DFT results

- reaction Ir(MeCp)(cod)* + O* → Ir(cyclo[CCH2CH2CHCHCH2CH2CH])(MeCp)* + OH* on Ir(211), cod: 1,5-cyclooctadiene: harmonic transition-state theory on RPBE//rev-vdW-DF2 log10 of the site-normalized forward rate constant in s⁻¹ at unit coverages, 200 °C -10.3, log10 of the site-normalized forward rate constant in s⁻¹ at unit coverages, 300 °C -6.4, log10 of the site-normalized forward rate constant in s⁻¹ at unit coverages, 400 °C -3.7, log₁₀(k_−1/s⁻¹), reverse step, per site with θ = 1 for each reacting adsorbate, T = 300 °C -17.3
- H loss from cyclo[C(CH₂CH₃)CH₂CH₂CH₂CHCH]* to the surface, giving cyclo[C(CH₂CH₃)CH₂CH₂CHCHCH]* + H*, on Ru(0001): harmonic transition-state theory on rev-vdW-DF2 (remark: this method missed its lab check on barriers) log₁₀ of the forward rate constant kf (s⁻¹) at 200 °C 8.4, log₁₀ of the forward rate constant kf (s⁻¹) at 300 °C 9.3, log₁₀ of the forward rate constant kf (s⁻¹) at 400 °C 10.0, log₁₀(k_−1/s⁻¹), reverse step, per site with θ = 1 for each reacting adsorbate, T = 300 °C 5.3
- bond scission of adsorbed BCl₃ that gives BCl₂* and Cl* on molybdenum (110): harmonic transition-state theory on RPBE//rev-vdW-DF2 log₁₀ of the forward rate constant kf (s⁻¹) at 200 °C 12.0, log₁₀ of the forward rate constant kf (s⁻¹) at 300 °C 12.2, log₁₀ of the forward rate constant kf (s⁻¹) at 400 °C 12.3, log₁₀(k_−1/s⁻¹), reverse step, per site with θ = 1 for each reacting adsorbate, T = 300 °C 4.5, log10 of the reaction probability per incident gas molecule at 300 °C 0.0